Crystal & Symmetry & Method & Result & observed \\
\hline
monoclinic Ti$_8$C$_4$O$_3$ & #12 & r²SCAN & mass density 5.03 g/cm³; ΔE vs. competing phases 39 meV per atom; atomization energy per atom 6.81 eV atom⁻¹; DOS at the Fermi level 0.42 per eV per atom & - \\
trigonal CS$_2$O$_3$F$_2$ & #152 & r²SCAN+rVV10 & mass density 2.53 g/cm³; ΔE vs. competing phases 380 meV per atom; atomization energy per atom 3.96 eV atom⁻¹ & - \\
hexagonal La$_3$Ni$_2$Cu$_3$ intermetallic & #189 & r²SCAN & mass density 6.90 g/cm³; ΔE vs. competing phases 57 meV per atom; atomization energy per atom 4.27 eV atom⁻¹; DOS at the Fermi level 0.72 per eV per atom & - \\
trigonal CdMnS$_2$ (cadmium manganese sulfide) & #156 & r²SCAN & mass density 4.10 g/cm³; ΔE vs. competing phases 19 meV per atom; atomization energy per atom 3.50 eV atom⁻¹ & - \\
rhombohedral Sr$_2$Au$_6$Ga$_3$ intermetallic & #167 & r²SCAN & mass density 11.42 g/cm³; ΔE vs. competing phases -26 meV per atom; atomization energy per atom 3.57 eV atom⁻¹; DOS at the Fermi level 0.28 per eV per atom & - \\
K2NaSb & P63/mmc & r²SCAN & mass density 2.47 g/cm³; ΔE vs. competing phases -15 meV per atom; atomization energy per atom 1.92 eV atom⁻¹ & - \\
α-cristobalite SiO2 & P41212 & r²SCAN & mass density 2.32 g/cm³; ΔE vs. competing phases 7 meV per atom; atomization energy per atom 6.46 eV atom⁻¹ & density = 2.3 g/cm³ (cristobalite, tetragonal), cohesive energy = 6.377 eV per atom (α-cristobalite, 0 K) \\
monoclinic Ga$_8$O$_5$(BO$_4$)(BO$_3$)$_3$ & #8 & r²SCAN & mass density 4.35 g/cm³; ΔE vs. competing phases 31 meV per atom; atomization energy per atom 5.51 eV atom⁻¹ & - \\